Computed values

Crystal  System  Functional  Remark  Result
amorphous SiOₓ with x = 1.75 (modelled as Si40O70)  reaction Si-O + HCl → Si-Cl + H-O of one molecule with one Si-O bond, at one 1.63 Å bond picked as typical, with the attacked Si bonded to 4 O, and the leaving O to 2 Si at an angle of 137° to the bond, with the molecule beside it, before it reacts  r²SCAN+rVV10  the glass is a bond-switching model  distance from the attacked Si to the leaving O 1.63 Å; distance from the attacked Si to the molecule's Cl 4.03 Å; distance from the molecule's Cl to the transferred H 1.29 Å; distance from the leaving O to the transferred H 3.15 Å
a-Na₂Si₂O₅  reaction Si-O + HF → Si-F + H-O of one molecule with one Si-O bond, at one 1.64 Å bond picked as typical, with the attacked Si bonded to 4 O, and the leaving O to 2 Si at an angle of 130° to the bond, in the product  r²SCAN+rVV10  a learned potential made the glass; other bonds change too  distance from the attacked Si to the leaving O 3.04 Å; distance from the attacked Si to the molecule's F 1.63 Å; distance from the molecule's F to the transferred H 2.74 Å; distance from the leaving O to the transferred H 1.02 Å
a-SiO_x with x = 1.5 (simulation cell: Si₄₄O₆₆)  reaction Si-O + H2 → Si-H + H-O of one molecule with one Si-O bond, at one 1.62 Å bond picked as typical, with the attacked Si bonded to 3 O and 1 Si, and the leaving O to 2 Si at an angle of 148° to the bond, in the product  r²SCAN+rVV10  the glass is a bond-switching model  distance from the attacked Si to the leaving O 2.33 Å; distance from the attacked Si to the molecule's attacking H 1.47 Å; distance from the molecule's attacking H to the transferred H 3.16 Å; distance from the leaving O to the transferred H 0.97 Å
a-ZrSiO₄  reaction Si-O + NH3 → Si-NH2 + H-O of one molecule with one Si-O bond, at one 1.67 Å bond picked for a low transition state, with the attacked Si bonded to 4 O, and the leaving O to 1 Si and 2 Zr at angles of 98° and 105° to the bond, with the molecule beside it, before it reacts  r²SCAN+rVV10  a learned potential made the glass; other bonds change too  distance from the attacked Si to the leaving O 1.67 Å; distance from the attacked Si to the molecule's N 3.35 Å; distance from the molecule's N to the transferred H 1.03 Å; distance from the leaving O to the transferred H 2.87 Å
a-Hf₂Si₂O₅N₂  reaction Si-O + HBr → Si-Br + H-O of one molecule with one Si-O bond, at one 1.68 Å bond picked as typical, with the attacked Si bonded to 2 O and 2 N, and the leaving O to 1 Si and 2 Hf at angles of 92° and 127° to the bond, in the product  r²SCAN+rVV10  a learned potential made the glass; other bonds change too; the molecule falls apart with no barrier; the attacked bond doesn't fully break  distance from the attacked Si to the leaving O 1.82 Å; distance from the attacked Si to the molecule's Br 2.63 Å; distance from the molecule's Br to the transferred H 2.59 Å; distance from the leaving O to the transferred H 0.98 Å
low-k organosilicate glass (SiCOH) with a 1:3 CH3:Si ratio (Si₃₀C₁₀O₅₅H₃₀ supercell)  reaction Si-O + CH3OH → Si-OCH3 + H-O of one molecule with one Si-O bond, at one 1.6 Å bond picked as typical, with the attacked Si bonded to 4 O, and the leaving O to 2 Si at an angle of 147° to the bond, in the product  r²SCAN+rVV10  the glass is a bond-switching model  distance from the attacked Si to the leaving O 3.68 Å; distance from the attacked Si to the molecule's O 1.62 Å; distance from the molecule's O to the transferred H 2.35 Å; distance from the leaving O to the transferred H 0.97 Å
porous organosilicate glass (SiCOH) with a CH3:Si ratio of 2:3 (Si₂₇C₁₈O₄₅H₅₄ model)  reaction Si-O + CH3OH → Si-OCH3 + H-O of one molecule with one Si-O bond, at one 1.62 Å bond picked as typical, with the attacked Si bonded to 3 O and 1 C, and the leaving O to 2 Si at an angle of 150° to the bond, with the molecule beside it, before it reacts  r²SCAN+rVV10  the glass is a bond-switching model  distance from the attacked Si to the leaving O 1.64 Å; distance from the attacked Si to the molecule's O 3.98 Å; distance from the molecule's O to the transferred H 0.97 Å; distance from the leaving O to the transferred H 2.48 Å
SiO₂ glass of ordinary density modelled by the bond-switching method  reaction Si-O + H2 → Si-H + H-O of one molecule with one Si-O bond, at one 1.62 Å bond picked for a low transition state, with the attacked Si bonded to 4 O, and the leaving O to 2 Si at an angle of 122° to the bond, in the product  r²SCAN+rVV10  the glass is a bond-switching model; the attacked bond doesn't fully break  distance from the attacked Si to the leaving O 1.92 Å; distance from the attacked Si to the molecule's attacking H 1.49 Å; distance from the molecule's attacking H to the transferred H 2.20 Å; distance from the leaving O to the transferred H 0.99 Å